DFT results

Crystal & Space group & Theory & Average in-plane hole effective mass (r2SCAN) [m0] \\
\hline
trigonal Si₄CH₃Br & P3 & derived from a calculation of effective masses (r2SCAN on HSE06+D3's structure, without spin-orbit coupling) & 0.47 \\
Zn2P2Se6 & R-3 & derived from a calculation of effective masses (r2SCAN on HSE06+D3's structure, without spin-orbit coupling) & 0.47 \\